DFT results

Ir2O6Y, (11-20)-oriented slab, ~10 Å thick, indexed on the ordered crystal's axes by r²SCAN (remark: not the ground state; doubtful) => IP 5.55 eV
CdZn3Se3Te (P3m1), (11-20) surface, 8.2 Å film by r²SCAN => IP 5.74 eV
LaP2Sb(010) slab (#8), thickness t = 7.9 Å by GGA-PBEsol => IP 4.37 eV
CdSe3Zn2 (#11), ultrathin sheet, number of layers: 2 by HSE06+D3 => IP 6.54 eV